| compound | system | functional | remark | result |
|---|---|---|---|---|
| amorphous WO3 with 4.1 OH per nm² (a model of tungsten's native oxide), carrying the product of Mo(PhEt)2 → Mo(PhEt)* + PhEt | reaction Mo(PhEt)* + H2 → Mo(H2)* + PhEt, 1.46 nm² surface unit cell | optB88-vdW//r2SCAN+rVV10 | not checked against measurements; one patch of a glass that a learned potential made; the precursor's own reaction is doubtful | overall energy change of reaction from isolated reactants to isolated products 1.25 eV; reaction energy from the separated reactants to the separated products, with the surface annealed 0.84 eV |
| amorphous SiO2 with 4.1 OH per nm² | reaction O-H* + Ir(MeCp)(chd) → O-Ir(MeCp)(chd·H)* (Ir(MeCp)(chd) = (1,3-cyclohexadiene)(methylcyclopentadienyl)iridium), 1.45 nm² cell | HSE06-D3(BJ)//r2SCAN+rVV10 | r2SCAN+rVV10 missed its lab check on barriers; one patch of a glass that a learned potential made; the saddle may be that of another motion; the slab has a lower form | activation energy from the adsorbed state 1.04 eV; transition-state energy relative to the separated reactants -0.15 eV |
| amorphous MoO3 with 4.1 × 10¹⁴ OH/cm² (model of Mo native oxide) | reaction C4H12NSi* + H2O → C4H13NOSi + H* at a full inhibitor layer of bis(dimethylamino)dimethylsilane (bound by SiMe2(NMe2)2 + H* → SiC4H12N* + C2H7N; 2.0 per nm²), 10 Pa gas pressure, 1.46 nm² cell | transition-state theory on HSE06-D3(BJ)//r2SCAN+rVV10 | r2SCAN+rVV10 missed its lab check on layers' densities and losses; from a constrained structure, not a true saddle; one patch of a glass that a learned potential made; with estimated vibrations | log10 of the net rate per site in s⁻¹ at 150 °C, ignoring competing reactions -4.9; log10 of the net rate per site in s⁻¹ at 250 °C, ignoring competing reactions -2.7; log10 of the net rate per site in s⁻¹ at 350 °C, ignoring competing reactions -1.2; log10 of the net rate per site in s⁻¹ at 450 °C, ignoring competing reactions -0.1 |
| clean Cu(111) surface | RuO4 adsorbed on a full inhibitor layer of isopropanol (bound by iPrOH → C3H7O* + ½ H2; 3.4 per nm²), 1.48 nm² surface unit cell | rev-vdW-DF2//r2SCAN+rVV10 | not checked against measurements; the inhibitors move aside, over an unknown barrier | energy of molecular adsorption, with negative values meaning bound -2.59 eV |
| a-HfO2 (6.7 OH/nm²) | HfCl4 adsorbed on a full inhibitor layer of octylphosphonic acid (bound by OctPO3H2 + OH* → PC8H17O3* + H* + H2O; 5.0 per nm²), 1.19 nm² surface unit cell | r2SCAN+rVV10 | one patch of a glass that a learned potential made; the reference layer relaxed to a lower form | d_min(Hf_molecule–H_inhibitor) 3.01 Å; height of the precursor's Hf relative to the undisturbed layer's topmost non-H atom 1.6 Å; net Bader charge of the adsorbed molecule 0.01 e |
| bare Ru(0001) | reaction Cu(dmap)2 → Cu(dmap)* + dmap* (Cu(dmap)2 = bis(1-dimethylamino-2-propoxo)copper), 1.57 nm² cell, gas at 10 Pa | transition-state theory on optB88-vdW//r2SCAN+rVV10 | r2SCAN+rVV10 missed its lab check on sticking probabilities; a higher saddle may lie on the way; the adsorbed molecule has a nearly broken bond; the product can fall back, so it assumes a further step that takes 1 s; with estimated vibrations | log10 of the net rate per site in s⁻¹ at 150 °C, ignoring competing reactions -0.6; log10 of the net rate per site in s⁻¹ at 250 °C, ignoring competing reactions 1.8; log10 of the net rate per site in s⁻¹ at 350 °C, ignoring competing reactions 1.8; log10 of the net rate per site in s⁻¹ at 450 °C, ignoring competing reactions 1.4 |
| hydroxylated monoclinic ZrO2 (-111) surface with a bridging OH density of 4.5 nm⁻² | reaction C2H5O* + H2 → EtOH + H* at a full inhibitor layer of ethanol (bound by EtOH + OH* → C2H5O* + H2O; 4.5 per nm²), 1.33 nm² surface unit cell | HSE06-D3(BJ)//r2SCAN+rVV10 | r2SCAN+rVV10 missed its lab check on layers' densities and losses | activation energy from the adsorbed state 1.32 eV; transition-state energy relative to the separated reactants 1.18 eV; ΔE, separated reactants → adsorbed products 0.77 eV; overall energy change of reaction from isolated reactants to isolated products 1.90 eV; energy required to desorb the gaseous product 1.13 eV |
| clean W(110) surface | reaction [C6H5N]H* + Zr(NMe2)4 → [C6H5N]Zr(NMe2)3* + HNMe2 (Zr(NMe2)4 = tetrakis(dimethylamido)zirconium) at a full inhibitor layer of aniline (bound by aniline → C6H6N* + ½ H2; 2.7 per nm²), 1.48 nm² surface unit cell | rev-vdW-DF2//r2SCAN+rVV10 | not checked against measurements | transition-state energy relative to the separated reactants 0.19 eV; activation energy from the adsorbed state 1.04 eV; ΔE, separated reactants → adsorbed products -0.77 eV; overall energy change of reaction from isolated reactants to isolated products -0.44 eV |
| TiN(100) (clean surface) | bis(ethylcyclopentadienyl)ruthenium adsorbed on a full inhibitor layer of pyrrole (bound by pyrrole → C4H4N* + ½ H2; 3.9 per nm²), 1.78 nm² surface unit cell | transition-state theory on r2SCAN+rVV10 | not checked against measurements; its electronic state is in doubt; with estimated vibrations | log10 of the pre-exponential factor for molecular desorption in s⁻¹ at 250 °C 18.2 |
| bare tetragonal W2N(001), of the β-Mo2N type | reaction HfCl4 → HfCl3* + Cl*, 1.46 nm² cell | rev-vdW-DF2//r2SCAN+rVV10 | not checked against measurements; a structure isn't fully relaxed; its electronic state is in doubt; the slab has a lower form | ΔE, separated reactants → adsorbed products -3.27 eV |
| clean Mo(110) surface | reaction MoO2Cl2 → MoOCl2* + O* at a full inhibitor layer of pyridine (bound by pyridine → C5H4N* + ½ H2; 4.6 per nm²), 10 Pa gas pressure, 1.54 nm² cell | transition-state theory on r2SCAN+rVV10 | not checked against measurements; from a constrained structure, not a true saddle; other bonds change too; the adsorbed precursor is ionized, so this holds only at about one per cell; the inhibitors move aside, over an unknown barrier; the rate leaves out the wait in a deeper state, so may be far too fast; the top may be a constrained point on the way into the layer; the top may be too high; with estimated vibrations | log10 of the frequency factor for reaction of the adsorbed molecule in s⁻¹ at 400 °C 11.8 |
| hydroxyl-covered wurtzite ZnO(0001) (bridging OH coverage 5.6 nm⁻²) | reaction O-H* + Ru(EtCp)2 → O-Ru(EtCp)* + EtCpH (Ru(EtCp)2 = bis(ethylcyclopentadienyl)ruthenium) at a full inhibitor layer of (dimethylamino)trimethylsilane (bound by SiMe3(NMe2) + H* → SiC3H9* + C2H7N; 2.8 per nm²), less one molecule per cell,, 10 Pa gas pressure, 1.44 nm² cell | transition-state theory on rev-vdW-DF2//r2SCAN+rVV10 | not checked against measurements; an unconfirmed saddle; the polar slab has an unscreened field; with estimated vibrations | Arrhenius activation energy for reaction from the adsorbed state (250 °C) 2.31 eV; log10(k/s⁻¹) from the adsorbed state at 250 °C -9.3; common logarithm of the rate coefficient for the reverse process (per second) at 250 °C 9.8; log10 of the reaction probability at 250 °C -20.5 |
| Si(100)-(2×1), with one NH2 and one H on each dimer, and every NH2 on the same side of the row | reaction Si-H* + Ru(EtCp)2 → Si-Ru(EtCp)* + EtCpH (Ru(EtCp)2 = bis(ethylcyclopentadienyl)ruthenium) at a full inhibitor layer of butanethiol (bound by BuSH + NH2* → C4H9S* + NH3; 3.4 per nm²), less one molecule per cell,, 1.18 nm² cell, gas at 10 Pa | transition-state theory on rev-vdW-DF2//r2SCAN+rVV10 | not checked against measurements; a spectator ligand has slipped on or left its metal; an unconfirmed saddle; crowded by its periodic images; with estimated vibrations | Arrhenius activation energy for reaction from the adsorbed state (250 °C) 2.37 eV; log10(k/s⁻¹) from the adsorbed state at 250 °C -11.8 |
| amorphous Si3N4 with 4.3 NH2 and 4.3 NH per nm² | reaction N-H* + Cu(hfac)2 → N-Cu(hfac)* + Hhfac (Cu(hfac)2 = bis(hexafluoroacetylacetonato)copper), 2.33 nm² cell, gas at 10 Pa | transition-state theory on optB88-vdW//r2SCAN+rVV10 | r2SCAN+rVV10 missed its lab check on sticking probabilities; a lower, reacted state exists; an unconfirmed saddle; its edge-sharing tetrahedra may be unusually reactive; one patch of a glass that a learned potential made; the saddle may be that of another motion; the slab has a lower form; with estimated vibrations | log10 of the net rate per site in s⁻¹ at 150 °C, ignoring competing reactions -2.6; log10 of the net rate per site in s⁻¹ at 250 °C, ignoring competing reactions 1.1; log10 of the net rate per site in s⁻¹ at 350 °C, ignoring competing reactions 2.3; log10 of the net rate per site in s⁻¹ at 450 °C, ignoring competing reactions 1.8 |
| bare WC(0001), ending in W versus methylated amorphous SiO2 (a model of SiOCH), with 2.8 Si-CH3 and 1.4 OH per nm² | initial uptake of tricarbonyl(2,3-dimethylbutadiene)ruthenium with no inhibitor, precursor at 10 Pa | transition-state theory on r2SCAN+rVV10 (no better than guessing on published processes) | this method missed its lab check on sticking probabilities; first steps on ideal surfaces, not a film's selectivity; one patch of a glass that a learned potential made; the slab may have a lower form; this approach missed its lab check on selectivity; uptake on SiOCH may be too low; uptake on WC(0001) may be too high | decades of uptake selectivity, WC(0001) over SiOCH, at 150 °C 13.3 |
| model Ru native oxide: disordered RuO2 overlayer on Ru(0001), 3.8 OH per nm² | tetrakis(dimethylamido)titanium adsorbed, 1.57 nm² surface unit cell | r2SCAN+rVV10 | includes a change of the surface's moments; includes a rearrangement of the surface; one patch of a glass that a learned potential made | shortest Ti–O distance between the molecule and the surface (Ti in the molecule, O in the surface) 2.01 Å; shortest N–Ru distance between the molecule and the surface (N in the molecule, Ru in the surface) 2.05 Å; maximum adsorption-induced Ti–N bond stretching in the molecule 12 %; net Bader charge of the adsorbed molecule 0.58 e |